With r2SCAN with half a core hole, we obtain for an O atom (of a hydroxyl; neighbours Zn at 1.98 Å (which has 4 O), In at 2.15 Å (5 O), In at 2.49 Å (6 O); H at 1.020 Å; 1.02 Å from the defect) at interstitial H (charge +1; as a hydroxyl; nearest metals Zn at 2.3 Å, Ga at 2.5 Å, In at 2.6 Å, Zn at 2.8 Å and In at 2.9 Å) in InGaZnO4 in a low-density amorphous state at 5.53 g/cm³ (remark: such values missed their lab check; a learned potential made the glass) a ΔE_onset (O K-edge XAS, relative to the same atom without the defect) of 1.93 eV and a ΔE_centroid (O K-edge XAS, relative to the same atom without the defect) of 1.46 eV.
With r2SCAN+rVV10 on rev-vdW-DF2 geometries, we obtain for an ordered monolayer of the phosphonic acid C7H9O3P (R-PO(OH)2 → RPO3H* + H*, R = benzyl, H* on a surface anion) on pristine (110) surface of rutile TiO2 (coverage 5.23 molecules nm⁻², 2 per surface cell) (remark: not checked against measurements; sensitive to the slab's thickness; not every molecule is bonded to the surface; protons moved, so the layer isn't quite the equation's product) a ΔE_rxn per molecule (vs uncoated surface + gas, negative if favourable) of -2.27 eV.
Calculations on gaseous GeH2(NH3) (name: amminedihydridogermanium) with binary-encounter-Bethe (BEB) theory on G0W0 levels//ωB97X-D3(BJ) (remark: this method missed its lab check) yield a σ_max (total electron-impact ionization) of 8.85 Å².
With optB88-vdW//rev-vdW-DF2, we obtain for the SiBrN(CH3)2–TiSi2(131) adsorption system (Strukturbericht C54 substrate, Si/Ti termination, Miller indices in the a < b < c setting) (remark: the same calculation in rev-vdW-DF2 missed its lab check; a pose with a barely broken bond is lower; some starts fell apart, so it may be short-lived) a ΔE_form against gas-phase CH4, NH3, SiH4, HBr and H2 of -1.12 eV.
Calculations on the gas-phase reaction HfCp2Cl2 + cyclo[NHSiH2NHSiH2] → Hf(NHSiH2NHSiH2(cyclo[CHCHCHCHCH]))CpCl2 (second reactant: a molecular model of a silazane ring of two Si; surface modeled: silicon nitride) with PBE0-D3(BJ)//ωB97X-D3(BJ) (remark: not checked against measurements; another of the model's groups binds in the highest saddle, which may lie too low; a structure keeps a stray imaginary mode; part of the path wasn't followed, so the barrier may be higher) yield an activation enthalpy at 298 K relative to the separated reactants on the singlet surface of 61.4 kJ mol⁻¹.
With HSE06-D3(BJ)//r2SCAN+rVV10, we obtain for the etch step (*O)2SiF2 + HF(g) + H2O(g) → (*O)SiF3 + *OH + H2O(g) (HF breaking the Si-O back bond, with H2O as the proton's relay; once the site has reacted with 1 HF) on a-SiO2 (4.1 F/nm²) (Si center, neighbors before reaction F (1.56 Å), F (1.57 Å), O (1.60 Å) and O (1.60 Å), scission of the 1.60 Å bond, 1.45 nm² cell) (remark: not checked against measurements; one patch of a glass that a learned potential made; one site of one small amorphous model; the surface is metastable, as it has a lower form) a simultaneous adsorption energy of both reactant molecules (below zero when bound) of -0.88 eV, a ΔE (separated reactants → separated products) of -0.60 eV, a reaction energy from separated reactants to adsorbed products of -1.12 eV and a desorption energy of the gas-phase product of 0.52 eV.
Calculations on an In atom (bonded to 5 O at 2.06 to 2.22 Å) in a-InGaZnO (In:Ga:Zn = 5:1:3) (defect-free, melt-quenched sample 6) with r2SCAN with semicore states (remark: such values missed their lab check, which had only other elements; a learned potential made the glass) yield a quadrupole coupling constant C_Q of ¹¹⁵In of -187 MHz.
Calculations on W on Ge's site in rutile GeO2 in P42/mnm (charge +2, no free-carrier scattering, averaged over directions) with r2SCAN + T-matrix and Boltzmann transport (remark: this method missed its lab check on dopants that give free carriers; the defect's scattering is probably a little low) yield a critical defect density nc for a 10% loss of lattice thermal conductivity (LTC) at 300 K of 1.5e+19 cm^-3 and a critical defect density nc for a 50% loss of lattice thermal conductivity (LTC) at 300 K of 2.6e+20 cm^-3.
Calculations on the band of the Si-Ge stretch of GeH3 bonded to Si (mixed with the motion of the slab's own bonds; one mode per cell) at the reacting site after the step GeH4(g) → GeH3* + H* (at the two atoms of one dimer (bare Si and bare Sn)) on bare silicon (001) surface with a 2×1 reconstruction (simulation cell of 2.4 nm²) with r2SCAN+rVV10 (remark: not checked against measurements; the product may have lower forms; less sure, as it couples to atoms that were held) yield a per-cell infrared absorption intensity for light polarized normal to the surface of 0.4 km/mol.
With r2SCAN with a full core hole, we obtain for an O atom (neighbours Ga at 1.86 Å (which has 4 O), In at 2.06 Å (4 O), In at 2.18 Å (6 O)) in a-InGaZnO (In:Ga:Zn = 3:1:1) (non-defective cell, melt-quench realization 5, spectrum broadened by 1 eV, photon energies calibrated using the experimental ZnO peak) (remark: not checked against measurements; a learned potential made the glass) a σ_peak (O K-edge absorption, 1st of 2 peaks) of 0.98 Mb and a peak absorption cross section at the oxygen K edge (2nd peak out of 2) of 0.91 Mb.
With r2SCAN+rVV10, we obtain for Bi/Mo(211) (single adatom) (remark: the slab's magnetism may be an artefact) a shortest distance to an Mo atom at the most stable adsorption site of 2.88 Å, an elevation above the unadsorbed surface's outermost atom at the energetically lowest site of 1.60 Å, a Bader charge at the most stable site of -0.43 e and an adatom local spin magnetic moment, magnitude, by Hirshfeld analysis at the energetically most favorable site of 0.00 Bohr magnetons.
Calculations on Mg on Hf's site next to W on Hf's site in HfZrO4 in Pc (an ordered alloy, in its lowest form at each charge) with DD-r2SCAN (remark: the supercell may bias an open shell's anisotropy; not checked against measurements) yield a gradient of formation energy against tensile biaxial strain, (001) plane, charge -1, p-type limit (EF at VBM) of 65 meV/% and a ∂E_form/∂ε for [100] uniaxial loading with free lateral relaxation, tensile strain positive, charge -1, Fermi energy at the VBM of 34 meV/%.
Calculations on a surface Ni atom (bonded to 2 H and 9 Ni; 0.1 Å above the adsorbate-free surface's top heavy atom) beside the adsorbed product of the step H2 → H* + H* (H2 dissociates at a bond to H) on pristine nickel (111) substrate (coverage = 1.20/nm2) with r2SCAN ΔSCF on r2SCAN+rVV10 geometries (remark: its calibration, in a metal, may not carry over; the product may have lower forms; about the mean of a spin-split line) yield a Ni 2p3/2 core-level binding energy (CLBE, Fermi-level reference, aligned to one measured peak) of 852.08 eV.
Calculations on monoclinic HfO2:La (P21/c), 12.5% cation-site substitution, compensating V_O on 3.12% of the O sites, dopants filling adjacent cation planes plane by plane normal to the polar-phase a axis (σ = 0, Hf28La4O62 supercell) with r2SCAN+rVV10 yield a cell angle beta of 97.6 ° and a cell volume normalised by the number of cation sites of 35.53 Å^3.
With LAK on r2SCAN geometries, we obtain for an O atom (bonded to 4 Zn; 2.91 Å from the defect) at an O vacancy with one H 2.5 Å away (charge -1; as H on metal; the missing O was bonded to 2 In and 2 Zn; the metals nearest to the vacant site are In at 1.6 Å, In at 1.9 Å, In at 2.5 Å, Zn at 2.5 Å and Zn at 2.8 Å) in amorphous In-Ga-Zn oxide (In:Ga:Zn = 5:1:6) (remark: such values missed their lab check; a learned potential made the glass; it may ionize in a larger cell; metals trap two of the electrons, and in HSE06 such forms are almost never as stable as charge +1; includes a lasting rearrangement of the glass) a ¹⁷O quadrupolar coupling constant C_Q of -1.22 MHz.
Calculations on diffusion of the pair of substitutional Si and a vacancy on Ni sites along the Σ5 (310)[001] symmetric tilt grain boundary in CsCl-type NiAl with RPBE (remark: not checked against measurements; a path might leave an antisite behind; a lower path may exist) yield a ΔEm ([1-30]) of 3.15 eV.
Calculations on fluorinated monoclinic ZrO2(001), with 7.5 bridging F per nm², after replacing 5.6 O per nm² by 2 F each (1.07 nm² cell) with HSE06//r2SCAN+rVV10 yield a shift of the vacuum level from the unmodified surface, relative to the potential deep in the slab of 1.29 eV.
Calculations on Al–Sb bond cleavage in AlCl2(H2O)-SbH2 (a cluster model of AlSb) by HF in aqueous solution (3 additional explicit water molecules, 1 M etchant, pathway in which the metal first binds the incoming group) with ωB97M-V/SMD//B3LYP-D4 (remark: this method missed its lab check; the metal has fewer neighbors than in many solids, so may react far more easily than its film; the metal may hold too few waters; ωB97M-V's barriers on metals are below measured ones) yield an in vacuo electronic energy contribution to the free energy of activation at 25 °C of 61.6 kJ mol⁻¹, a ΔΔG‡_solv (continuum model, 25 °C) of -18.7 kJ mol⁻¹, a ZPE part of the Gibbs barrier (25 °C) of -9.4 kJ mol⁻¹, a thermal enthalpy term ΔH‡_therm of the Gibbs energy of activation at 25 °C of -2.7 kJ mol⁻¹ and an entropic component of the activation free energy (−TΔS, 25 °C) of 8.7 kJ mol⁻¹.
Calculations on the gas-phase ligand exchange Ni(Me-amd)2 + AlH3 → NiH(Me-amd) + AlH2(Me-amd) (Me-amd: N,N'-dimethylacetamidinate) with transition-state theory with Eckart tunneling on PBE0-D3(BJ)//ωB97X-D3(BJ) (remark: not checked against measurements; in ωB97M-V at 300 °C it's limited by collisions, so only an upper bound; needs a change of spin, so may be far slower; overstated, as the saddle lies below the reactants; the pair may be trapped as a complex) yield a log10 k_HPL (triplet pathway, T = 100 °C, k in cm³/molecule/s) of -9.4, a log10 k_HPL (triplet pathway, T = 200 °C, k in cm³/molecule/s) of -9.3, a log10 k_HPL (triplet pathway, T = 300 °C, k in cm³/molecule/s) of -9.3 and a log10 k_HPL (triplet pathway, T = 400 °C, k in cm³/molecule/s) of -9.2.
Calculations on an F atom (in C5HF6O2; bonded to C; 3.2 Å above the adsorbate-free surface's top heavy atom; one of 3 alike) of reacted hexafluoroacetylacetone (enol) (split into C5HF6O2 (on Y) and H (on O)) on bixbyite-phase Y2O3 (111) surface after fluorination (3.1 × 10¹⁴ bridging F atoms/cm²) (coverage = 0.52/nm2) with r2SCAN+rVV10 (remark: other products may be lower) yield a r(F-C) of 1.33 Å.
With HSE06, we obtain for C on O's site next to W on Hf's site in monoclinic HfO2 in P21/c (in its lowest form at each charge) (remark: not checked against measurements) a formation energy change ΔE_form of the defect in charge state 0 for a -1.5% hydrostatic change in cell volume of -12 meV, a formation energy change ΔE_form of the defect in charge state 0 for a +1.5% hydrostatic change in cell volume of 11 meV, a formation energy at -2% (001) biaxial strain relative to the unstrained crystal, q = 0 of -58 meV, a formation energy at +2% (001) biaxial strain relative to the unstrained crystal, q = 0 of 25 meV, a change in defect formation energy at -1% strain under uniaxial stress along [100], charge state 0 of -10 meV and a change in defect formation energy at +1% strain under uniaxial stress along [100], charge state 0 of 9 meV.
With CCSD(T)//ωB97X-D3(BJ), we obtain for the gas-phase ion-pair formation e⁻ + RhCp(C2H4) → RhCp⁻ + C2H4⁺ + e⁻ (remark: not checked against measurements; some of this molecule's thresholds have a large triples correction) a thermodynamic threshold (T = 0 K) of 11.72 eV.
Calculations on an O atom (neighbours Ga at 1.83 Å (which has 4 O), Zn at 2.06 Å (4 O), In at 2.07 Å (5 O); 3.84 Å from the defect) at an O vacancy holding one H (charge -1; as H on metal; the missing O was bonded to 3 In; nearest metals In at 1.9 Å, In at 2.2 Å, In at 2.2 Å, Zn at 3.5 Å and Zn at 3.5 Å) in a-InGaZnO (In:Ga:Zn = 3:1:2) with r2SCAN (remark: such values missed their lab check; a learned potential made the glass; it may ionize in a larger cell; metals trap two of the electrons, and in HSE06 such forms are almost never as stable as charge +1; includes a lasting rearrangement of the glass) yield a ¹⁷O quadrupolar coupling constant C_Q of 4.15 MHz and a quadrupolar asymmetry parameter ηQ of 0.49.
With r2SCAN molecular dynamics, we obtain for one impact of a neutral 50 eV Ar atom on monolayer of MoS2 (incident at 75° from the normal, on a line that passes 1.74 Å from S at the top and 1.81 Å from S at the top, slab at 0 K) (remark: one trajectory, not a mean) a max. Ar depth relative to the highest host atom (positive below, negative above) of -1.84 Å, a minimum projectile–S separation during the impact of 2.02 Å, a maximum S recoil energy in the slab of 1.33 eV and a maximum Mo recoil energy in the slab of 0.35 eV.
Calculations on an O atom (bonded to 3 In; 2.70 Å from the defect) (the lower in coupling of 2 such) at an O vacancy with one H 2.1 Å away (charge -1; as H on metal; the missing O was bonded to 3 In and 1 Zn; the metals nearest to the vacant site are In at 1.6 Å, In at 1.8 Å, Zn at 2.4 Å, In at 2.8 Å and In at 3.5 Å) in a-InGaZnO (In:Ga:Zn = 10:1:1) with LAK on r2SCAN geometries (remark: such values missed their lab check; a learned potential made the glass; it may ionize in a larger cell; metals trap two of the electrons, and in HSE06 such forms are almost never as stable as charge +1) yield a ¹⁷O quadrupolar coupling constant C_Q of 4.67 MHz.
With rev-vdW-DF2, we obtain for the band of the antisymmetric N-C stretch of CH3 bonded to N (one mode per cell) at the reacting site after the step SiMe3(NMe2) → SiMe3* + NMe2* on GaAs(110), clean surface (simulation cell of 1.4 nm²) (remark: the product may have lower forms) an average interatomic distance in the bonds that stretch of 1.447 Å.
With r2SCAN, we obtain for a Hf_Al-V_O pair in rhombohedral LaAlO3 (lowest-energy structure taken separately for each charge) (remark: rough, as the host's stress is far from linear; not checked against measurements) a P_min (q = +1, EF at VBM), lowest principal value of the elastic dipole tensor Pij (P > 0 for expansion) of 12.3 eV, an elastic dipole P_mid (intermediate eigenvalue, positive for outward expansion of the crystal), charge +1, EF = VBM of 16.5 eV and an elastic dipole tensor, max. principal value (q = +1, EF at VBM, > 0 for expansion) of 16.9 eV.
Calculations on an O atom (bonded to 3 Zn at 1.84 to 1.93 Å) in a-InGaZnO (In:Ga:Zn = 1:3:6) (defect-free, melt-quenched sample 8) with LAK on r2SCAN geometries (remark: such values missed their lab check; a learned potential made the glass) yield a ¹⁷O quadrupolar coupling constant C_Q of 3.17 MHz.
Calculations on the reactant complex of the gas-phase ligand exchange Ni(Me-amd)2 + BH3 → NiH(Me-amd) + BH2N(C(CH3)(NCH3))(CH3) (singlet; Me-amd: N,N'-dimethylacetamidinate) with ωB97M-V//ωB97X-D3(BJ) (remark: not checked against measurements; spin-contaminated) yield a H − H(separated reactants) at 298 K of -139.1 kJ mol⁻¹.
With r2SCAN+rVV10 with HSE06 band edges, we obtain for the Sn_Se defect in α-Bi2Se3 (Wyckoff position 6c, coordinated by 3 Bi at an average distance of 2.85 Å) (remark: this method missed its lab check on levels) an E_ZPL (hole capture, initial charge +3) of 0.49 eV, a relaxation energy for hole capture in charge state +3 of 0.32 eV, a mean phonon energy Eph for capture of a hole by the +3 charge state of 14 meV, a lower-bound estimate of the Huang–Rhys parameter S for hole trapping in charge state +3 of 23.4 and a classical barrier ΔEb for non-radiative hole capture in the +3 charge state of 0.02 eV.
With RPBE ΔSCF on r2SCAN+rVV10 geometries, we obtain for a surface Co atom (bonded to H and 9 Co; level with the adsorbate-free surface's top heavy atom; one of 2 alike) beside the adsorbed product of the step BH3 → BH2* + H* on pristine cobalt (0001) substrate (coverage = 1.19/nm2) (remark: its lab check passed, but had no case like this; its calibration, in a metal, may not carry over; the product may have lower forms; about the mean of a spin-split line) a Co 2p3/2 core-level binding energy (CLBE, Fermi-level reference, aligned to one measured peak) of 778.16 eV.
Calculations on the reaction Rh(MeCp)* + H* → Rh* + MeCpH* on Rh(100) (MeCpH: 1-methylcyclopentadiene) with RPBE//rev-vdW-DF2 (remark: this method puts whole depositions too far uphill; a ligand is bound by another atom than usual; an adsorbate's ring lies on the surface, and has nearly left its metal) yield a ΔrE for separately adsorbed species of 0.36 eV.